Computed values

compound, symmetry, system, theory, remark, substitutional energy [eV]
2H-AgNiO2, "P63/mmc, no. 194", "substitutional cadmium impurity at the silver site, 1 out of 8", PBEsol, doubtful, -0.35